* pristine Mo(110) compared to a-Ta₂O₅ with a surface OH density of 4.7 per nm², initial uptake of MoOCl4 with no inhibitor, partial pressure of the precursor: 10 Pa: transition-state theory on optB88-vdW//r2SCAN+rVV10 (no better than guessing on published processes) (remark: r2SCAN+rVV10 missed its lab check on sticking probabilities; first steps on ideal surfaces, not a film's selectivity; one patch of a glass that a learned potential made; the slab has a lower form; this approach missed its lab check on selectivity; uptake on Mo(110) may be too high) log10 of the Mo(110)/Ta₂O₅ uptake rate ratio at 250 °C 0.0, log10 of the Mo(110)/Ta₂O₅ uptake rate ratio at 400 °C 0.0, log10 of the Mo(110)/Ta₂O₅ uptake rate ratio at 550 °C 0.0